W2Mo2CrC5 in Amm2, -1.5% biaxial strain in the (001) plane; r²SCAN; maximum first-shell C–neighbour separation r$_{max}$ 2.195 Å; lattice strain Δd/d$_0$ of the (001) planes 0.963 %
C5H4N2O3Se2 in P-1, at 6 GPa; HSE06+D3; maximum first-shell C–neighbour separation r$_{max}$ 1.483 Å; volumetric change -19.65 %
C$_{18}$H$_{12}$N$_2$Se$_2$ in P$\bar{1}$, triclinic; rVV10; maximum first-shell C–neighbour separation r$_{max}$ 1.449 Å
C$_{23}$H$_{11}$F$_5$O$_2$S$_2$ in P$\bar{1}$, triclinic, at 2 GPa; rVV10; maximum first-shell C–neighbour separation r$_{max}$ 1.523 Å; volumetric change -9.121 %
C$_2$N$_2$O$_6$S$_2$ in C2/c, monoclinic, at 3 GPa; r2SCAN+D3(BJ); maximum first-shell C–neighbour separation r$_{max}$ 1.295 Å; volumetric change -12.08 %
C$_{28}$H$_{14}$O$_6$ in P2$_1$/c, monoclinic, at 2 GPa; r2SCAN+D3(BJ); maximum first-shell C–neighbour separation r$_{max}$ 1.461 Å; volumetric change -9.614 %
β-tetrathiafulvalene (C$_6$H$_4$S$_4$), at 2 GPa; r2SCAN+D3(BJ); maximum first-shell C–neighbour separation r$_{max}$ 1.350 Å; volumetric change -11.00 %
C$_4$H$_{12}$Si in Pnma, orthorhombic, at 2 GPa; HSE06+D3; maximum first-shell C–neighbour separation r$_{max}$ 1.090 Å; volumetric change -14.99 %
Si$_2$C$_3$ in Imm2, orthorhombic, at 3 GPa; r2SCAN+rVV10; maximum first-shell C–neighbour separation r$_{max}$ 1.789 Å; volumetric change -3.495 %
C2HCl5 in Pnma, at 1.5 GPa; HSE06+D3; maximum first-shell C–neighbour separation r$_{max}$ 1.541 Å; volumetric change -14.03 %
AgNCO in P21/m, at 4.5 GPa; r2SCAN+D3(BJ); maximum first-shell C–neighbour separation r$_{max}$ 1.196 Å; volumetric change -11.46 %
lanthanum chromium carbide (LaCrC$_2$) in Amm2, orthorhombic, at 2 GPa; GGA-PBEsol; maximum first-shell C–neighbour separation r$_{max}$ 1.440 Å; volumetric change -1.406 %